Simulation summary

compound & space group & functional & configurational energy relative to the ordered C2/m structure containing 25% unlike pairs [meV atom⁻¹] \\
\hline
TiGeO$_4$ & I-4m2 & RPA@r2SCAN & 9.283 \\